According to LAK on r2SCAN geometries, an O atom (bonded to 1 In and 2 Ga at 1.82 to 2.11 Å) in a-InGaO (In:Ga = 1:2) (defect-free, quenched sample 7) (remark: such values missed their lab check; a learned potential made the glass) has a ¹⁷O QCC (C_Q) of 5.64 MHz.